First-principles data

beta-SrSi2 / r2SCAN / interband part of Im ε(ω) at a photon energy of 3 eV 9.8 / interband part of Im ε(ω) at a photon energy of 5 eV 7.8
La2AgAu4Ga3 (P-4m2) / r2SCAN / interband part of Im ε(ω) at a photon energy of 0.5 eV 90 / interband part of Im ε(ω) at a photon energy of 0.75 eV 45 / interband part of Im ε(ω) at a photon energy of 1 eV 31 / interband part of Im ε(ω) at a photon energy of 1.25 eV 25 / interband part of Im ε(ω) at a photon energy of 1.5 eV 22 / interband part of Im ε(ω) at a photon energy of 2 eV 14